Task: estimate the vdW-DF-cx result for a sheet of Bi2InSbS2Te4 (Pm) (3 layers) (remark: doubtful).
Answer: ionization potential (IP) 4.91 eV

Task: estimate the DFT-r2SCAN result for a (110) slab of RhTaO4 (No. 109) (7.1 Å thick).
Answer: ionization potential (IP) 6.85 eV

Task: estimate the HSE06@PBE result for a (110) slab of 3C-silicon carbide (H-capped slab of thickness 20.1 Å).
Answer: ionization potential (IP) 5.65 eV

Task: estimate the DFT-PBE result for a (0001) slab of hexagonal diamond silicon (H-capped slab of thickness 9.5 Å).
Answer: ionization potential (IP) 4.65 eV